Calculated properties

When Cl on O's site in amorphous InGaZnO4 of low density (5.53 g/cm³) (charge +1, as a chloride ion, with Cl bonded to Ga at 2.25 Å, In at 2.56 Å) is calculated with r²SCAN (remark: a learned potential made the glass), the harmonic wavenumber of the highest localised defect vibration (host immobilised) is 320 cm-1 and the Bader charge q_Bader of that Cl is -0.63 e.